| compound | symmetry | system | functional | remark | result |
|---|---|---|---|---|---|
| Pd2Ge | P4/nmm | - | r2SCAN meta-GGA | - | near-Fermi-level density of states (DOS, window half-width ≈ 0.2 eV) 0.172 states/eV per atom |
| trigonal Bi2LaIn2Ag | P-3m1, #164 | - | HSE06 hybrid DFT | - | calculated band gap Eg 0.00 eV |
| tetragonal Ga2Al | I4/mmm, #139 | at the lattice parameters of InGa2 | HSE06 hybrid DFT | - | near-Fermi-level density of states (DOS, window half-width ≈ 0.2 eV) 0.350 states/eV per atom |
| orthorhombic ZnAg2BaSi | Imm2, #44 | - | HSE06 hybrid DFT | - | near-Fermi-level density of states (DOS, window half-width ≈ 0.2 eV) 0.275 states/eV per atom |
| MgYAu2 | P4/mmm | - | DFT (PBEsol) | - | volume per atom 19.9 Å^3/atom |
| rhombohedral ZrLu2CaO6 | R3, #146 | - | HSE06 hybrid DFT | - | calculated lowest direct band-gap energy E_dir 6.284 eV |
| orthorhombic ZnCr3 | Cmmm, #65 | at the lattice parameters of Cr3Cu | rev-vdW-DF2 | - | near-Fermi-level density of states (DOS, window half-width ≈ 0.2 eV) 0.662 states/eV per atom; Fermi-surface average of vF 3.737 10⁵ m/s |
| orthorhombic CH4P2Te | P21212, #18 | under an applied pressure of 0.5 GPa | DFT-LDA | - | volume per atom 14.3 Å^3/atom |
| scheelite-type VYO4 | - | under uniaxial strain of -4.5% in the [001] direction, other dimensions fixed | r2SCAN meta-GGA | doubtful | hole eff. mass (directional harmonic avg.) 2.118 m₀ |
| orthorhombic ZnCs2Si | Cmcm, #63 | - | DFT (PBEsol) | - | bulk modulus 15 GPa |
| β-Ga2Se3 | - | under uniaxial strain of +0.5% in the [010] direction | DFT (PBEsol) | - | total energy per atom referenced to zero strain 0.039 meV/atom; stress along the uniaxial loading direction (positive for tension) 0.221 GPa |
| rhombohedral Ga2Ru3Ta3 | R3m, #160 | - | r2SCAN meta-GGA | - | ρ 13.42 g/cc; mean nearest-neighbour distance 2.662 Å; lattice constant a 4.416 Å; length of lattice vector c 21.66 Å; average distance from the Ta site to its first coordination shell 2.793 Å |
| orthorhombic CrAs2 | Pnn2, #34 | under an applied pressure of 7.5 GPa | N12 | - | largest atomic spin magnetic moment 1.654 μ_B |
| Ba2ScNbO6 | Amm2 | - | WC | - | hole eff. mass (directional harmonic avg.) 1.633 m₀ |
| WPt5 | P4/mmm | at 15 GPa | vdW-DF3-opt1 | - | near-Fermi-level density of states (DOS, window half-width ≈ 0.2 eV) 1.128 states/eV per atom |
| SrCaMgH6 | P3m1 | - | RPA@r2SCAN | - | formation energy from the elements -0.49 eV per atom |
| orthorhombic Mn2Ba3O7 | Imm2, #44 | - | SevenNet-l3i5 (machine-learned potential) | doubtful | lowest optical-branch frequency at the BZ center (negative for an imaginary mode) 69.84 1/cm |
| monoclinic AuAgK2Rb2Sb2 | Pm, #6 | - | DFT (PBEsol) | - | electron band mass 0.36 m₀ |
| TiCoPtAl | F-43m | - | WC | - | lowest optical-branch frequency at the BZ center (negative for an imaginary mode) 129.8 1/cm |
| tetragonal AgLaSbF | P4/nmm, #129 | under uniaxial strain of -3% in the [001] direction, other dimensions fixed | MS-B86bl | - | near-Fermi-level density of states (DOS, window half-width ≈ 0.2 eV) 0.031 states/eV per atom |
| tetragonal Be3Cd2Te5 | I-4m2, #119 | - | r2SCANh | - | calculated lowest direct band-gap energy E_dir 2.704 eV |
| monoclinic GaCuTeS | Cc, #9 | under biaxial strain of -2% in the (001) plane | PET-MAD-S 1.6 (machine-learned potential) | - | total energy per atom referenced to zero strain 4.201 meV/atom; average of the two in-plane principal stresses (tension taken as positive) -1.524 GPa |
| RaPtCl6 | R-3m | - | r2SCAN+rVV10 | doubtful | hole eff. mass (directional harmonic avg.) 2.652 m₀ |
| monoclinic GaAl2InSb3As | Pm, #6 | - | r2SCAN meta-GGA | - | formation energy from the elements -0.26 eV per atom |
| triclinic C18H10Cl2 | P-1, #2 | under an applied pressure of 6 GPa | r2SCAN+D3(BJ) | doubtful: two programs disagree under rVV10 | electron band mass 3.73 m₀ |
| monoclinic InRbP | C2/m, #12 | - | WC | - | formation energy from the elements -0.39 eV per atom |
| SnPt4S10 | C2/m | - | rev-vdW-DF2 | - | electron band mass 0.41 m₀ |
| monoclinic Ga2SSe2 | C2/m, #12 | - | GW (G0W0@r2SCAN) | - | calculated band gap Eg 1.07 eV |
| tetragonal AgSO4 | I-4, #82 | - | rMS-RPBEl | doubtful: it relaxed to a cell whose proportions differ from the given one's by over 8% | formation energy from the elements -0.76 eV per atom |
| WMoPd4 | P4/mmm | +4.5% shear strain between [001] and [110] | MVS | - | 589 nm reflectivity 63.91 %; 589 nm refractive index 2.367; k (589 nm) 3.860; 193 nm refractive index 0.982; k (193 nm) 2.411 |
| Fe5Pt4Pd | Pmmm | at 12 GPa | AM05 | - | net spin moment 1.59 μ_B/atom |
| YZr3N4 | P63/mmc | - | PET-OMAD-S (machine-learned potential) | - | volume per atom 12.3 Å^3/atom |